{"formula": "amorphous mixed oxide of indium, gallium and zinc in the atomic proportions 3:2:1", "case": "O atom (neighbours Ga at 1.97 Å (which has 5 O), In at 2.15 Å (6 O), Zn at 2.16 Å (4 O), Ga at 2.27 Å (5 O); 2.45 Å from the defect) at an O vacancy with one H 3.5 Å away (charge -1; as H on metal; the missing O was bonded to 1 Ga and 3 Zn; the metals nearest to the vacant site are Zn at 1.5 Å, Ga at 1.7 Å, Zn at 2.0 Å, In at 3.3 Å and Ga at 3.5 Å)", "xc": "HSE06 on r2SCAN geometries", "remark": "such values missed their lab check; a learned potential made the glass; metals trap two of the electrons, and in HSE06 such forms are almost never as stable as charge +1", "quadrupole coupling C_Q of ¹⁷O [MHz]": 2.69, "field-gradient asymmetry η": 0.60}
{"formula": "amorphous oxide of Ga and Zn in the atomic ratio 2:1", "case": "O atom (bonded to 3 Ga; 3.12 Å from the defect) at an O vacancy holding two H (charge 0; as two H on metals; the missing O was bonded to 2 Ga and 2 Zn; nearest metals Ga at 2.2 Å, Ga at 2.4 Å, Zn at 2.5 Å, Zn at 2.6 Å and Ga at 3.6 Å)", "xc": "LAK on r2SCAN geometries", "remark": "such values missed their lab check; a learned potential made the glass", "quadrupole coupling C_Q of ¹⁷O [MHz]": 5.91}
{"formula": "amorphous oxide of In and Ga in the atomic ratio 3:1", "case": "O atom (bonded to 3 In and 1 Ga; 3.44 Å from the defect) at interstitial H (charge -1; as a hydroxyl; nearest metals Ga at 2.7 Å, Ga at 2.7 Å, In at 2.8 Å, In at 2.8 Å and Ga at 3.2 Å)", "xc": "LAK on r2SCAN geometries", "remark": "such values missed their lab check; a learned potential made the glass; metals trap two of the electrons, and in HSE06 such forms are almost never as stable as charge +1; includes a lasting rearrangement of the glass", "quadrupole coupling C_Q of ¹⁷O [MHz]": 2.45}
{"formula": "amorphous oxide of In and Ga in the atomic ratio 1:5", "case": "O atom (bonded to 1 In and 2 Ga at 1.81 to 2.10 Å), sample 7, generated by quenching, no defect introduced", "xc": "r2SCAN with semicore states", "remark": "such values missed their lab check; a learned potential made the glass", "quadrupole coupling C_Q of ¹⁷O [MHz]": 4.96}
{"formula": "amorphous oxide of Ga and Zn in the atomic ratio 1:1", "case": "O atom (bonded to 2 Ga and 1 Zn; 3.38 Å from the defect) at an O vacancy (charge +2; the missing O was bonded to 1 Ga and 3 Zn; nearest metals Ga at 2.1 Å, Zn at 2.2 Å, Zn at 2.3 Å, Zn at 2.4 Å and Zn at 3.7 Å)", "xc": "HSE06 on r2SCAN geometries", "remark": "such values missed their lab check; a learned potential made the glass", "quadrupole coupling C_Q of ¹⁷O [MHz]": 5.13}
{"formula": "amorphous oxide of Ga and Zn in the atomic ratio 5:1", "case": "O atom (bonded to 3 Ga; 2.25 Å from the defect) at interstitial H (charge -1; as a hydroxyl; nearest metals Ga at 2.4 Å, Ga at 2.5 Å, Ga at 2.8 Å, Ga at 3.0 Å and Ga at 3.2 Å)", "xc": "LAK on r2SCAN geometries", "remark": "such values missed their lab check; a learned potential made the glass; metals trap two of the electrons; includes a lasting rearrangement of the glass", "quadrupole coupling C_Q of ¹⁷O [MHz]": 4.24}
{"formula": "amorphous oxide of Ga and Zn in the atomic ratio 1:5", "case": "O atom (bonded to 1 Ga and 3 Zn; 2.86 Å from the defect) at an O vacancy holding one H (charge +1; as H on metal; the missing O was bonded to 4 Zn; nearest metals Zn at 1.8 Å, Zn at 1.9 Å, Zn at 2.6 Å, Zn at 2.7 Å and Zn at 3.1 Å)", "xc": "LAK on r2SCAN geometries", "remark": "such values missed their lab check; a learned potential made the glass", "quadrupole coupling C_Q of ¹⁷O [MHz]": 3.60}
{"formula": "amorphous In-Ga-Zn oxide (In:Ga:Zn = 2:3:1)", "case": "O atom (bonded to 1 In, 1 Ga and 1 Zn at 1.84 to 2.20 Å), defect-free, quenched sample 6", "xc": "LAK on r2SCAN geometries", "remark": "such values missed their lab check; a learned potential made the glass", "quadrupole coupling C_Q of ¹⁷O [MHz]": 4.06}
{"formula": "a-Ga2O3", "case": "O atom (bonded to 3 Ga at 1.84 to 1.96 Å) (the higher in coupling of 2 such), sample 6, generated by quenching, no defect introduced", "xc": "LAK on r2SCAN geometries", "remark": "such values missed their lab check; a learned potential made the glass", "quadrupole coupling C_Q of ¹⁷O [MHz]": 5.62}
{"formula": "amorphous oxide of In and Zn in the atomic ratio 5:1", "case": "O atom (bonded to 3 In and 1 Zn; 3.31 Å from the defect) at interstitial H (charge -1; as a hydroxyl; nearest metals Zn at 2.4 Å, In at 2.6 Å, In at 2.6 Å, In at 2.7 Å and In at 2.9 Å)", "xc": "r2SCAN", "remark": "such values missed their lab check; a learned potential made the glass; metals trap two of the electrons, and in HSE06 such forms are almost never as stable as charge +1; includes a lasting rearrangement of the glass", "quadrupole coupling C_Q of ¹⁷O [MHz]": 3.28, "field-gradient asymmetry η": 0.72}
{"formula": "amorphous oxide of In and Zn in the atomic ratio 1:5", "case": "O atom (bonded to 4 Zn; 3.28 Å from the defect) at interstitial H (charge -1; as a hydroxyl; nearest metals Zn at 2.0 Å, Zn at 2.3 Å, Zn at 2.5 Å, Zn at 2.5 Å and Zn at 2.8 Å)", "xc": "r2SCAN", "remark": "such values missed their lab check; a learned potential made the glass; it may ionize in a larger cell; metals trap two of the electrons, and in HSE06 such forms are almost never as stable as charge +1", "quadrupole coupling C_Q of ¹⁷O [MHz]": 2.88, "field-gradient asymmetry η": 0.13}
{"formula": "amorphous oxide of In and Ga in the atomic ratio 2:1", "case": "O atom (bonded to 3 In and 1 Ga; 3.87 Å from the defect) at interstitial H (charge +1; as a hydroxyl; nearest metals In at 2.5 Å, In at 2.5 Å, In at 2.8 Å, In at 3.0 Å and In at 3.1 Å)", "xc": "r2SCAN", "remark": "such values missed their lab check; a learned potential made the glass", "quadrupole coupling C_Q of ¹⁷O [MHz]": 1.59, "field-gradient asymmetry η": 0.60}
{"formula": "amorphous oxide of In and Zn in the atomic ratio 2:1", "case": "O atom (bonded to 2 In and 2 Zn; 2.88 Å from the defect) at an O vacancy (charge 0; the missing O was bonded to 3 In; nearest metals In at 1.9 Å, In at 2.0 Å, In at 2.5 Å, Zn at 3.0 Å and Zn at 3.1 Å)", "xc": "LAK on r2SCAN geometries", "remark": "such values missed their lab check; a learned potential made the glass", "quadrupole coupling C_Q of ¹⁷O [MHz]": 2.78}
{"formula": "amorphous oxide of In and Zn in the atomic ratio 1:2", "case": "O atom (bonded to 1 In and 3 Zn; to 2 In and 2 Zn without the defect; 3.45 Å from the defect) at an O vacancy (charge +2; the missing O was bonded to 1 In and 3 Zn; nearest metals Zn at 1.6 Å, Zn at 2.2 Å, Zn at 2.2 Å, In at 3.2 Å and In at 3.3 Å)", "xc": "r2SCAN", "remark": "such values missed their lab check; a learned potential made the glass; includes a lasting rearrangement of the glass", "quadrupole coupling C_Q of ¹⁷O [MHz]": 4.49, "field-gradient asymmetry η": 0.61}
{"formula": "amorphous oxide of In and Ga in the atomic ratio 1:2", "case": "O atom (bonded to 3 Ga; 2.86 Å from the defect) at interstitial H (charge -1; as a hydroxyl; nearest metals Ga at 2.5 Å, Ga at 2.6 Å, In at 2.6 Å, Ga at 2.8 Å and In at 2.8 Å)", "xc": "HSE06 on r2SCAN geometries", "remark": "such values missed their lab check; a learned potential made the glass; metals trap two of the electrons, and in HSE06 such forms are almost never as stable as charge +1; includes a lasting rearrangement of the glass", "quadrupole coupling C_Q of ¹⁷O [MHz]": 5.22}